Calculated properties

HSE06 gives ScGa2Al2N5 [R3m] (+0.5% biaxial strain in the (0001) plane) an out-of-plane strain normal to (0001) of -0.225 %. r2SCAN predicts that In$_2$Ga$_2$As$_3$Sb [P3m1, No. 156] ((0001)-plane biaxial strain: -1%) has an out-of-plane strain normal to (0001) of 0.434 %. r²SCAN+D3(BJ) gives 3R-NbS$_2$ ((0001)-plane biaxial strain: +1%) an out-of-plane strain normal to (0001) of -0.306 %. rVV10 gives Nb3MoS8 [R3m] (+3% biaxial strain in the (0001) plane) an out-of-plane strain normal to (0001) of -1.621 %. r2SCAN gives PtIr2Cu3 [P-6m2] (+1.5% biaxial strain in the (0001) plane) an out-of-plane strain normal to (0001) of -1.253 %. r²SCAN+D3(BJ) predicts that Ga5Al3TeSe7 [P3m1] (-0.75% biaxial strain in the (0001) plane) has an out-of-plane strain normal to (0001) of 0.397 %. r²SCAN+rVV10 predicts that SnZr$_3$STe$_7$ [P3m1, No. 156] ((0001)-plane biaxial strain: -2.4%) has an out-of-plane strain normal to (0001) of 1.510 %. r2SCAN gives GeSn$_9$ [R3m, No. 160] ((0001)-plane biaxial strain: +3%) an out-of-plane strain normal to (0001) of -1.439 %. r2SCAN predicts that La$_2$YO$_3$ [P$\bar{3}$m1, No. 164] ((0001)-plane biaxial strain: -2.4%) has an out-of-plane strain normal to (0001) of 2.922 %. r2SCAN gives Ba$_2$LaNbO$_6$ [R$\bar{3}$, No. 148] ((0001)-plane biaxial strain: -1.6%) an out-of-plane strain normal to (0001) of 1.880 %. r2SCAN gives Ir$_4$Ni [R$\bar{3}$m, No. 166] ((0001)-plane biaxial strain: -2%) an out-of-plane strain normal to (0001) of 1.194 %. r2SCAN predicts that HgCd$_4$STe$_4$ [R3m, No. 160] ((0001)-plane biaxial strain: -0.8%) has an out-of-plane strain normal to (0001) of 0.654 %. r²SCAN+D3(BJ) predicts that Pt3SeS3Te2 [P3m1] (+2.4% biaxial strain in the (0001) plane) has an out-of-plane strain normal to (0001) of -4.303 %. r2SCAN gives HfNiP [P-6m2] (+1.2% biaxial strain in the (0001) plane) an out-of-plane strain normal to (0001) of -1.141 %. PBEsol gives ScIn$_2$AlN$_4$ [R3m, No. 160] ((0001)-plane biaxial strain: +2%) an out-of-plane strain normal to (0001) of -0.960 %. r2SCAN predicts that NaGaO2 [R-3m] (+2% biaxial strain in the (0001) plane) has an out-of-plane strain normal to (0001) of -0.923 %. r2SCAN gives NaGeSb [P63mc] (+1% biaxial strain in the (0001) plane) an out-of-plane strain normal to (0001) of -0.731 %. r2SCAN gives Li3NbS3Te [R3m] (-1% biaxial strain in the (0001) plane) an out-of-plane strain normal to (0001) of 1.070 %. r2SCAN gives Ga$_2$AlBSb$_4$ [P3m1, No. 156] ((0001)-plane biaxial strain: +2%) an out-of-plane strain normal to (0001) of -0.644 %. r2SCAN predicts that MgCd$_2$O$_3$ [P$\bar{3}$m1, No. 164] ((0001)-plane biaxial strain: -0.75%) has an out-of-plane strain normal to (0001) of 0.591 %. r2SCAN predicts that AlB$_7$N$_8$ [P3m1, No. 156] ((0001)-plane biaxial strain: +0.5%) has an out-of-plane strain normal to (0001) of -0.077 %. r2SCAN predicts that Ti2Se3 [R-3c] (-0.5% biaxial strain in the (0001) plane) has an out-of-plane strain normal to (0001) of 0.394 %.